With r²SCAN+rVV10 and r²SCAN, we obtain for Be1 Cu2 Ge1 Te4 (I-4) a longitudinal e_max of 0.11 C m⁻², a maximum d33 over all directions of 1.4 pC/N, a maximum shear piezoelectric coefficient d of 2.8 pC/N, a hydrostatic piezoelectric strain coefficient (magnitude) of 0.0 pC/N, a highest longitudinal piezoelectric coefficient g of 10.0 mV m/N and a max. thickness-mode k² of 0.1 %. With r²SCAN+rVV10, we obtain for Ba1 Ga2 S2 Se2 (Cccm) a nearest-neighbour Ga–S distance of 2.30 angstrom, a nearest-neighbour Ga–Se distance of 2.39 angstrom and a nearest-neighbour Ba–Se distance of 3.31 angstrom.